DFT results

HSE06 predicts that C$_{\mathrm{Al}}$ in corundum (Al$_2$O$_3$) (charge +2, spin 1/2, about C1 symmetry, nucleus: O with 3 Al at 1.77 to 1.86 Å, 2.73 Å from the atom with the most spin) has a principal ¹⁷O hyperfine value (smallest in size) of -0.01 MHz, a principal ¹⁷O hyperfine value (middle in size) of -0.05 MHz, a principal ¹⁷O hyperfine value (largest in size) of -11.6 MHz and a core-polarization part of the isotropic ¹⁷O hyperfine coupling of 2.89 MHz.
r2SCAN+rVV10 predicts that 2-atom Au cluster on a free-standing MoS$_2$ monolayer with 1/16 of the top-layer S atoms removed (without surface reaction) (remark: this method missed its lab check; only one of the forms has an atom in the vacancy) has an energy of the heaped or upright form less the flat-lying form of -2.01 eV.
r2SCAN+rVV10 gives thiophene adsorbed on Si0.5Ge0.5(100)-(2×1), with one H on each dimer atom (non-dissociative adsorption, θ = 0.82 nm⁻²) (remark: not checked against measurements; one random arrangement of the alloy) an adsorption energy (negative if bound) of -0.31 eV.
r2SCAN-D4/SMD//B3LYP-D4 gives the aqueous-phase reaction of NH$_2$O⁻ with SiH(SiH$_3$)$_2$-SiH$_3$ (Si cluster model) that breaks the Si-Si bond (1 M etchant, 3 more waters treated explicitly, associative channel) (remark: this method missed its lab check) a Gibbs energy of the reactant complex relative to the separated reactants (25 °C) of 25.7 kJ/mol, a Gibbs energy of the first transition state relative to the separated reactants (Si-O forms, 25 °C) of 29.4 kJ/mol, a Gibbs energy of the first intermediate relative to the separated reactants (adduct, 25 °C) of 13.3 kJ/mol, a Gibbs energy of the second intermediate relative to the separated reactants (with the bond broken and a new group on the center, 25 °C) of 63.5 kJ/mol, a Gibbs energy of the third transition state relative to the separated reactants (Si-O forms and H transfer, 25 °C) of 71.7 kJ/mol and a Gibbs energy of the product complex relative to the separated reactants (25 °C) of -39.7 kJ/mol.
DD-PBE0 on HSE06 geometries gives Cl$_{\mathrm{C}}$ in C (Fd$\bar{3}$m) (charge -2, spin 1/2, about Cs symmetry, nucleus: C with 4 C at 1.48 to 1.56 Å, 1.48 Å from the atom with the most spin, mean of 2 alike) an isotropic ¹³C hyperfine coupling a of -20.5 MHz, an axial ¹³C hyperfine coupling b (A∥ = a + 2b) of 0.84 MHz and a net spin on the atom (in its Voronoi cell) of 0.000 electrons.
r2SCAN predicts that an O atom (bonded to 4 In; 3.06 Å from the defect) at an O vacancy holding two H (charge +2; as one H on metal and a hydroxyl; the missing O was bonded to 3 In; nearest metals In at 2.0 Å, In at 2.3 Å, In at 2.6 Å, In at 2.9 Å and In at 3.3 Å) in amorphous In-Ga-Zn-O (In:Ga:Zn = 5:1:6) (remark: not checked against measurements; a learned potential made the glass; without the cell's charged background, about 0.2 eV higher per unit of positive charge; with the core hole its sign may differ) has an initial-state O 1s binding-energy shift (relative to its element's mean in the defect-free film) of 0.66 eV and an initial-state O 1s binding-energy shift (relative to the same atom without the defect) of 0.01 eV.
r2SCAN-D4//PBE0-D3(BJ) predicts that the gas-phase reaction [Sr(OiPr)2]2 → 2 Sr(OiPr)2 (remark: not checked against measurements) has a dissociation enthalpy at 298 K of 253.0 kJ/mol.
ωB97M-V//r2SCAN+rVV10 gives the etch step PF3(g) → F (on 3 Sr and 1 Ti) + PF2 (on 1 O and 2 Sr) (PF3 breaking its P-F bond) on bare (001) face of tetragonal-phase SrTiO$_3$, terminated by a SrO plane (in-plane supercell area: 1.21 nm2) (remark: not checked against measurements) a reaction energy (from the separated reactants to the product) of -3.09 eV.
rev-vdW-DF2//r2SCAN+rVV10 predicts that the reaction Ru(tmm)(CO)3 → Ru(tmm)(CO)3* (between the inhibitors; Ru(tmm)(CO)3 = tricarbonyl(trimethylenemethane)ruthenium) at a full inhibitor layer of butanal (bound by butanal → C4H7O* + ½ H2; 4.0 per nm²), less one molecule per cell, on pristine W(110) (1.48 nm² periodic slab model) (remark: not checked against measurements; the inhibitors move aside, over an unknown barrier) has a reaction energy (from the separated reactants to the adsorbed products) of -1.94 eV.
PBE0-D3(BJ)//ωB97X-D3(BJ) gives the gas-phase dissociative electron attachment e⁻ + PdMe → Pd + CH3⁻ (remark: not checked against measurements) a thermochemical threshold energy at 0 K of 1.98 eV.
transition-state theory on HSE06-D3(BJ)//r2SCAN+rVV10 gives the reaction Si-H* + SiMe3(NMe2) → Si-NMe2* + SiHMe3 (SiMe3(NMe2) = (dimethylamino)trimethylsilane) on (0001)-oriented β-Si$_3$N$_4$ surface exposing 6.0 Si-H sites/nm² and 6.0 NH sites/nm² (A = 1.50 nm², P = 10 Pa) (remark: r2SCAN+rVV10 missed its lab check on sticking probabilities; with estimated vibrations) a log10 of the net rate per site in s⁻¹, ignoring competing reactions (150 °C) of -21.6, a log10 of the net rate per site in s⁻¹, ignoring competing reactions (250 °C) of -18.1, a log10 of the net rate per site in s⁻¹, ignoring competing reactions (350 °C) of -15.7 and a log10 of the net rate per site in s⁻¹, ignoring competing reactions (450 °C) of -14.0.
PBEsol ΔSCF on r2SCAN geometries gives the Al$_{\mathrm{Ga}}$–Li$_{\mathrm{Zn}}$ pair in InGaZnO$_4$ (indium gallium zinc oxide) (P2/m) (Ga and Zn ordered in rows, charge -1, atom: Li with 5 O at 1.95 to 2.47 Å, part of the defect) (remark: such values missed their lab check, which had only other elements) a core-level Li 1s binding-energy shift (relative to Li on Zn's site at charge -1) of 0.02 eV.
RPBE on rescaled rev-vdW-DF2 geometries predicts that an interstitial N atom beneath the Ru(0001) surface (1.7 N atoms/nm², lowest-energy site 2.15–4.3 Å below the surface) (remark: the same calculation in rev-vdW-DF2 missed its lab check on pure metals) has an absorption energy (N taken from gaseous NH3 minus 3/2 H2, negative if exothermic) of 3.14 eV and an energy relative to N on the surface of 3.14 eV.
r2SCAN-D4//ωB97X-D3(BJ) gives the gas-phase ion-pair formation e⁻ + TaFCl4 → TaCl4⁺ + F⁻ + e⁻ (remark: not checked against measurements) a thermochemical threshold energy at 0 K of 9.24 eV.
optB88-vdW//r2SCAN+rVV10 gives the reaction [C6H4N3]* + HfCp(NMe2)3 → NMe2* + [C6H4N3]Hf(C5H5)(NMe2)2 (HfCp(NMe2)3 = (cyclopentadienyl)tris(dimethylamido)hafnium) at a full inhibitor layer of benzotriazole (bound by benzotriazole + OH* → C6H4N3* + H2O; 2.1 per nm²) on a-SiO$_2$ (4.1 OH/nm²) (1.45 nm² periodic slab model) (remark: not checked against measurements; one patch of a glass that a learned potential made; the slab has a lower form) a reaction energy (from the separated reactants to the adsorbed products) of -1.65 eV.
B3LYP-D4/C-PCM predicts that the first intermediate in the aqueous cleavage of the Si-N bond of Si(NH2)3-N(SiH3)2 (a cluster model of silicon nitride) by water (helped by ethylenediamine) (3 further explicit waters, etchant at 1 mol/L, associative path; at this point: adduct) has a Si-N distance (bond to the leaving group) of 1.801 Å, a Si-O distance (new bond) of 1.849 Å and an angle between the new bond and the bond to the leaving group of 90 degrees.
r2SCAN+rVV10 gives AlMe2Cl on clean AlN(10$\bar{1}$0) (non-dissociative adsorption, θ = 1.08 nm⁻²) (remark: at best metastable, as a reacted form is lower in r2SCAN+rVV10) a deformation energy of the surface of 0.79 eV, a deformation energy of the adsorbate of 2.48 eV, an interaction energy of the deformed adsorbate and surface of -6.74 eV and a nonlocal dispersion term of the adsorption energy of -0.41 eV.
r2SCAN+rVV10 gives polar o-ZrO$_2$ with 3.12% of the cations replaced by Ca and 1.56% of the O sites left vacant as compensation ((111) film, in-plane biaxial strain -3%, a single quasi-random Zr$_{31}$CaO$_{63}$ configuration, best (lowest) unconstrained path found for reversing P in 32 f.u.) a volume per cation site (at the transition state) of 32.99 Å³ and a calculated band gap (at the transition state) of 4.01 eV.
LAK + Boltzmann transport with a constant relaxation time gives intermetallic LiRhSn$_4$ (I4/mcm) (r2SCAN-optimized geometry) (remark: the same calculation in r2SCAN missed its lab check on Hall coefficients for a constant mean free path; a component's sign depends on the scattering that is assumed; may not be converged; so anisotropic that a polycrystal's value can lie far from the mean) an ordinary weak-field Hall coefficient at 295 K (negative if electron-like) (field along a) of 2.54 ×10⁻¹⁰ m³/C, an ordinary weak-field Hall coefficient at 295 K (negative if electron-like) (field along c) of 11.0 ×10⁻¹⁰ m³/C and an ordinary weak-field Hall coefficient at 295 K (negative if electron-like) (averaged over directions) of 5.35 ×10⁻¹⁰ m³/C.
HSE06-D3(BJ)//r2SCAN+rVV10 gives the reaction MgBr* + Cl* + HBr(g) → MgBr2* + HCl(g) at a top Mg atom (originally bonded to 5 Cl) on (10$\bar{1}$4)-oriented MgCl$_2$ surface (in-plane supercell area: 1.56 nm2) (remark: not checked against measurements) a reaction energy of the ligand's uptake of -0.07 eV.
r2SCAN gives Mn$_{\mathrm{N}}$ in WN (tungsten nitride) (Pm$\bar{3}$m) (remark: not checked against measurements) a solution energy (against bulk Mn and N2) of 1.78 eV.
ωB97M-V//ωB97X-D3(BJ) gives the gas-phase electron-impact dissociative ionization e + SiCl(NH$_3$) → Si(NH$_3$)⁺ + Cl + 2e (remark: not checked against measurements) a thermochemical threshold energy at 0 K of 10.67 eV.
r2SCAN+rVV10 predicts that the reaction InCl3(g) → InCl2* + Cl* (dissociative adsorption) at the two atoms of one dimer (bare Si and bare Si) on otherwise hydrogen-covered, 2×1-reconstructed (001) surface of silicon (computational cell spanning 2.36 nm^2) has a change in the cell's outward dipole (with the products adsorbed, from the surface before the step) of -0.76 e Å.
ωB97X-D3(BJ) gives gaseous PtCl2⁺ (quartet, cation of: platinum dichloride) a Hirshfeld charge on the Pt atom of 0.75 e, a Hirshfeld charge on each Cl atom of 0.12 e, a Hirshfeld spin population on the Pt atom of 1.82 and a Hirshfeld spin population on each Cl atom of 0.59.